formula	space group	functional	cell volume per atom [Å3/atom]
VTi3C3N	R3m	PET-OMAD-S (machine-learned potential)	9.4
V₄Cr₅	C2/m	vdW-DF2	12.9
InGeS₃	P3̄1m	r2SCAN+D3(BJ)-ATM	22.7
Nb7Mo	I4/mmm	PBEsol	17.2